Formula	System	Theory	Remark	Base-10 logarithm of the rate constant for desorption of the intact molecule in s⁻¹ at 150 °C
bare copper(111)	(1-ethyl-1,4-cyclohexadiene)(ethylbenzene)ruthenium adsorbed on a full inhibitor layer of aniline (bound by aniline → C6H6N* + ½ H2; 5.4 per nm²), less one molecule per cell,, cell footprint 1.48 nm²	transition-state theory on r²SCAN+rVV10	not checked against measurements; with estimated vibrations	12.0
α-cristobalite SiO$_{2}$(101) with a surface Si-H density of 4.9 nm⁻²	methoxo(methyl)bis(methylcyclopentadienyl)hafnium adsorbed, cell footprint 1.63 nm²	transition-state theory on r²SCAN+rVV10	not checked against measurements	12.3
bare tungsten(110)	tetrakis(dimethylamido)hafnium adsorbed on a full inhibitor layer of pinacolborane (bound by HBpin → BC6H12O2* + ½ H2; 2.7 per nm²), cell footprint 1.48 nm²	transition-state theory on rev-vdW-DF2//r²SCAN+rVV10	not checked against measurements; with estimated vibrations	12.5
hydroxylated m-HfO$_{2}$(-111) (2.3 terminal OH/nm², 2.3 bridging OH/nm²)	tetrakis(dimethylamido)hafnium adsorbed on a full inhibitor layer of aniline (bound by aniline + OH* → C6H6N* + H2O; 4.6 per nm²), cell footprint 1.31 nm²	transition-state theory on HSE06-D3(BJ)//r²SCAN+rVV10	not checked against measurements; with estimated vibrations	12.1
clean TiN (100) facet	(cyclopentadienyl)indium adsorbed on a full inhibitor layer of aniline (bound by aniline → C6H6N* + ½ H2; 4.5 per nm²), cell footprint 1.78 nm²	transition-state theory on optB88-vdW//r²SCAN+rVV10	not checked against measurements; its electronic state is in doubt; with estimated vibrations	12.9